First-principles data

| compound | case | functional | remark | core-level Hf 4f7/2 binding energy (from the vacuum level of the adsorbate-free surface, calibrated to one measured line) [eV] |
|---|---|---|---|---|
| monoclinic HfO$_{2}$($\bar{1}$11) hydroxylated to 2.3 bridged and 2.3 terminal OH groups/nm² | surface Hf atom (bonded to 6 O, and to O of the adsorbate; 1.5 Å below the adsorbate-free surface's top heavy atom) beside the adsorbed product of the step O-HfBr3* + H2O → O-HfBr2(OH)* + HBr (earlier: HfBr4 binds at O-H and loses Br as HBr), surface coverage 0.76 nm⁻² | r²SCAN ΔSCF on r²SCAN+rVV10 geometries | its lab check passed, but had no case like this; its calibration, in a metal, may not carry over; the product may have lower forms; less sure for a transition metal in a compound | 21.50 |